DFT results

Within HSEsol, Cr substituting for Ge in Ni2Ge (P63/mmc) (8.33% Cr) is found to have a spin polarization near the Fermi level of -4.84 % and a max. atomic spin moment m_s of 3.309 μ_B.
Within r2SCAN, the (110) surface of Cr8Ru (I4/mmm) (6.0 Å film) (remark: doubtful) is found to have a spin polarization near the Fermi level of -33.32 % and a max. atomic spin moment m_s of 2.866 μ_B.
Within r2SCAN+rVV10, V substituting for W in RbWCl6 (R-3m) (1 in 4) is found to have a spin polarization near the Fermi level of 87.72 %, a net spin magnetisation per cell of 3 μ_B and a max. atomic spin moment m_s of 0.974 μ_B.
Os replacing Fe in MnFePt₄Ga₂ (P4/mmm, No. 123) (substitution level 1/4) was studied in r2SCAN, where its spin polarization near the Fermi level equals -19.78 % and its max. atomic spin moment m_s equals 4.093 μ_B.
a Co₅Ni(101̄0) slab (P6̄2m, No. 189) (7.4 Å thick film) was studied in r2SCAN (remark: doubtful), where its spin polarization near the Fermi level equals -53.95 %.
Within HSE06, Mg₇TiH₁₆ (Fm3̄m, No. 225) (remark: doubtful) is found to have a spin polarization near the Fermi level of -57.01 %.
Within r2SCAN, a TiNbMoCo(100) slab (Imm2, No. 44) (8.0 Å thick film) (remark: doubtful: the cells may differ in a second way, such as a distortion that only some of them made, so their differences needn't come from the stated change) is found to have a spin polarization near the Fermi level of -5.81 % and a max. atomic spin moment m_s of 1.497 μ_B.
Cd replacing Al in TiFe₂Al (P4/mmm, No. 123) (doped with 25% cadmium) was studied in r2SCAN (remark: doubtful: the average over energy may be far from the value at the Fermi level itself, and can even change the other way), where its spin polarization near the Fermi level equals -35.68 %.
Within r2SCAN, PdNi7 (Fm-3m) (remark: doubtful: the average over energy may be far from the value at the Fermi level itself, and can even change the other way) is found to have a spin polarization near the Fermi level of -73.62 %.
Within HSEsol, Cr replacing Ti in TiIrSi (Pnma, No. 62) (substitution level 1/8) is found to have a spin polarization near the Fermi level of -18.29 %, a net spin magnetisation per cell of 1.24 μ_B and a max. atomic spin moment m_s of 3.369 μ_B.
Within HSEsol, Mn replacing Ti in Ti₂VAu (P4₂/mmc, No. 131) (substitution level 1/16) is found to have a spin polarization near the Fermi level of 8.36 % and a max. atomic spin moment m_s of 3.729 μ_B.
a EuCdSn(101̄0) slab (P6₃mc, No. 186) (8.5 Å thick film) was studied in HSE06, where its spin polarization near the Fermi level equals 35.41 % and its max. atomic spin moment m_s equals 7.075 μ_B.
Within HSE12s, a CrZn₄(110) slab (I4/m, No. 87) (8.4 Å thick film) (remark: doubtful) is found to have a spin polarization near the Fermi level of -24.54 %.
Within r2SCAN, a CoAg₃Cu₂(112̄0) slab (P3m1, No. 156) (4.1 Å thick film) is found to have a spin polarization near the Fermi level of -25.79 % and a max. atomic spin moment m_s of 2.144 μ_B.
Within HSE12s, a VSiSb(100) slab (P4/nmm, No. 129) (5.3 Å thick film) is found to have a spin polarization near the Fermi level of -9.80 % and a max. atomic spin moment m_s of 2.307 μ_B.
Within r2SCAN, a neutral Ag-on-Ce antisite in CeAgAs2 (P4/nmm) (32-atom cell) is found to have a spin polarization near the Fermi level of 16.49 %, a net spin magnetisation per cell of 1.759 μ_B and a max. atomic spin moment m_s of 0.546 μ_B.
Pt replacing Ge in Heusler MnCo₂Ge (substitution level 1/8) was studied in AM05 (remark: doubtful: the result may owe much to the strain of another method's geometry), where its spin polarization near the Fermi level equals 22.64 % and its net spin magnetisation per cell equals 40.27 μ_B.
Within r2SCAN, a Mg₁₃Mn(110) slab (C2/m, No. 12) (14.2 Å thick film) (remark: not the ground state; doubtful) is found to have a spin polarization near the Fermi level of -7.15 %.
Within r2SCAN, a thin (100)-oriented layer of Ti₂Pd₂In (thickness: approx. 11 Å, indexing: ordered cell, substitution: Ag for outermost Pd) is found to have a spin polarization near the Fermi level of 5.87 % and a max. atomic spin moment m_s of 1.232 μ_B.
a Fe₂ZnAl(100) slab (I4̄m2, No. 119) (5.4 Å thick film) was studied in PBEsol (remark: doubtful), where its spin polarization near the Fermi level equals -46.76 %.
Within MS0, Y2V2O7 (Fd-3m) is found to have a spin polarization near the Fermi level of 100 % and a max. atomic spin moment m_s of 1.008 μ_B.
a MnCu₃Al₆(112̄0) slab (P3m1, No. 156) (8.2 Å thick film) was studied in r2SCAN (remark: doubtful), where its spin polarization near the Fermi level equals -35.77 %.
Within r2SCAN, Mo₄GaS₈ (F4̄3m, No. 216) is found to have a spin polarization near the Fermi level of -29.15 % and a max. atomic spin moment m_s of 0.191 μ_B.
Fe replacing Ni in perovskite LaNiO₃ (R3̄c, No. 167) (substitution level 1/8) was studied in r2SCAN+rVV10, where its spin polarization near the Fermi level equals 89.01 %, its net spin magnetisation per cell equals 12 μ_B and its max. atomic spin moment m_s equals 3.325 μ_B.